First-principles data

Mg7Br12 (space group R-3)
functional: r²SCAN+rVV10
mean atomic volume: 26 Å³/atom

ordered In0.5Ga0.5F2 (space group Pnma)
functional: r2SCAN
mean atomic volume: 17 Å³/atom

Cs3TlPb4O6 (space group P2_1/m)
functional: HSE06
mean atomic volume: 28 Å³/atom

MgPt2O4(OH)F (space group P6_3/m)
functional: r2SCAN
mean atomic volume: 17 Å³/atom